| formula | case | theory | remark | result |
|---|---|---|---|---|
| a 3-atom Nb cluster on α-cristobalite SiO2(101) with 2.4 OSiMe3 and 2.4 OH per nm² | lowest heaped or upright form | r2SCAN+rVV10 | may include a change of the surface itself; an atom lies within the surface; the heaped form may be barely stable, or a saddle | smallest Nb-Nb separation within the cluster 2.27 angstrom; shortest interatomic distance to O in the surface 2.31 angstrom; cluster charge by Bader (QTAIM) partitioning 0.53 e; cluster net spin magnetic moment from Hirshfeld analysis 0.9 μB; adhesion energy of the cluster to the support, without cluster relaxation energy (positive = attractive) 1.93 eV |
| Nb_4 on θ-TaN(0001) terminated by 1 ML NH at the next N sites | lowest-energy 3D or upright configuration | GGA-PBEsol | an idealized termination | smallest Nb-Nb separation within the cluster 2.60 angstrom; shortest interatomic distance to N in the surface 2.08 angstrom; cluster charge by Bader (QTAIM) partitioning 2.66 e; cluster net spin magnetic moment from Hirshfeld analysis 1.3 μB; adhesion energy of the cluster to the support, without cluster relaxation energy (positive = attractive) 7.99 eV |